r2SCAN meta-GGA run on Ac5Zr2O12 (space group C2/m) finished: DOS at EF with SOC = 0.56 per eV per atom
r2SCAN meta-GGA run on Sc6Au2CO (space group Fm-3m) finished: DOS at EF with SOC = 1.14 per eV per atom
r2SCAN+rVV10 run on Ba3Zn2Sb4 (space group C2/m) finished: DOS at EF with SOC = 0.33 per eV per atom
r2SCAN+rVV10 run on Nb3Te4Se2 (space group P3m1) finished: DOS at EF with SOC = 0.41 per eV per atom
r2SCAN meta-GGA run on Pr3Tl5 (space group Cmcm) finished: DOS at EF with SOC = 0.52 per eV per atom
r2SCAN meta-GGA run on Ti2PTe (space group R3m) finished: DOS at EF with SOC = 0.65 per eV per atom
r2SCAN meta-GGA run on Ba2Pt6GaAl (space group R-3m) finished: DOS at EF with SOC = 0.18 per eV per atom
r2SCAN meta-GGA run on PdAu6Zn5 (space group Cmmm) finished: DOS at EF with SOC = 0.29 per eV per atom
r2SCAN meta-GGA run on Y2RhPtIn4 (space group Amm2) finished: DOS at EF with SOC = 0.52 per eV per atom
r2SCAN meta-GGA run on ordered Ta0.5Nb2.5Ru2 (space group C2/m) finished: DOS at EF with SOC = 0.69 per eV per atom, E_coh with spin-orbit coupling = 6.66 eV atom⁻¹
r2SCAN meta-GGA run on MnAu2 (space group Pnma) finished: DOS at EF with SOC = 0.36 per eV per atom
r2SCAN meta-GGA run on CeGdOs2P2O2 (space group P4mm) finished: DOS at EF with SOC = 0.56 per eV per atom